First-principles data

We ran r2SCAN+rVV10 on HfIn₂Te₄ (No. 164) and found that its G-modulus is 16 GPa and its modulus of elasticity is 40 GPa.

We ran LDA on Rh₃Ru₃LaAs₄ (No. 187) and found that its G-modulus is 86 GPa and its modulus of elasticity is 228 GPa.

When InLiN (No. 164) is calculated with r²SCAN, the G-modulus is 61 GPa and the modulus of elasticity is 150 GPa.

We ran r2SCAN+rVV10 on GeTe2 (I-42d) and found that its G-modulus is 10 GPa and its modulus of elasticity is 24 GPa.

We ran r²SCAN on Pt₂Os₇Mo₆N₃ (No. 8) and found that its G-modulus is 193 GPa and its modulus of elasticity is 490 GPa.

When TlCu4Au3O12 (Im-3) is calculated with r²SCAN, the G-modulus is 87 GPa and the modulus of elasticity is 227 GPa.

When K12Zn6OTe11 (Cm) is calculated with r2SCAN+rVV10, the G-modulus is 8 GPa and the modulus of elasticity is 22 GPa.

When bismuth oxide (No. 18) is calculated with r²SCAN, the G-modulus is 27 GPa and the modulus of elasticity is 66 GPa. Experimentally, Bi2O3 (β (tetragonal)) has a Young's modulus of 90 GPa (490 nm film on fused quartz, (021) oriented, nanoindentation).

We ran r²SCAN on Hf₄Au₃Na₅O₁₂ (No. 12) and found that its G-modulus is 44 GPa and its modulus of elasticity is 115 GPa.

When Ga₃O₇P (No. 160) is calculated with r²SCAN, the G-modulus is 68 GPa and the modulus of elasticity is 179 GPa.

We ran r²SCAN on vanadium pentoxide (No. 75) and found that its G-modulus is 31 GPa and its modulus of elasticity is 70 GPa.

When PtReHf₂ (No. 225) is calculated with r²SCAN, the G-modulus is 66 GPa and the modulus of elasticity is 178 GPa.

We ran r2SCAN+rVV10 on Sc₂TeI₄ (No. 12) and found that its G-modulus is 10 GPa and its modulus of elasticity is 26 GPa.

We ran r2SCAN+rVV10 on Zn2SiSe4 (I-4) and found that its G-modulus is 29 GPa and its modulus of elasticity is 74 GPa.

We ran r²SCAN on TaSn2 (Fddd) and found that its G-modulus is 53 GPa and its modulus of elasticity is 137 GPa.

We ran r²SCAN on LuV₃₁C₃₁H (No. 8) and found that its G-modulus is 204 GPa and its modulus of elasticity is 498 GPa.

We ran r²SCAN on Na₂Pb₂S₃O₁₂ (No. 199) and found that its G-modulus is 20 GPa and its modulus of elasticity is 52 GPa.

We ran r²SCAN on SnMg₃Li₂P₄ (No. 164) and found that its G-modulus is 19 GPa and its modulus of elasticity is 50 GPa.

We ran r²SCAN on Pd3Al (Pm-3m) and found that its G-modulus is 54 GPa and its modulus of elasticity is 146 GPa.

When Gd₃Sb₅O₁₂ (No. 217) is calculated with r²SCAN, the G-modulus is 45 GPa and the modulus of elasticity is 110 GPa.

When Ca₃TeSe₂ (No. 59) is calculated with r2SCAN+rVV10, the G-modulus is 33 GPa and the modulus of elasticity is 82 GPa.

We ran r²SCAN on Ca2La4CoGe5 (P21/m) and found that its G-modulus is 34 GPa and its modulus of elasticity is 84 GPa.

When TaTi₅AlMnO₁₆ (No. 35) is calculated with r2SCAN+U, the G-modulus is 123 GPa and the modulus of elasticity is 314 GPa.

We ran r²SCAN on L10 CdPt and found that its G-modulus is 53 GPa and its modulus of elasticity is 144 GPa.